First-principles data

Formula; Symmetry; Theory; Length of lattice vector a [angstrom]; c-axis lattice parameter [angstrom]; Mass density [g/cc]; Average nearest-neighbor distance [angstrom]; Shortest Mn–neighbor distance in the first coordination shell [angstrom]; Maximum first-shell bond length around manganese [angstrom]
Mg₁₄CuMnO₁₆; P4/mmm; GGA-PBEsol; 8.464; 4.197; 3.947; 2.083; 2.099; 2.102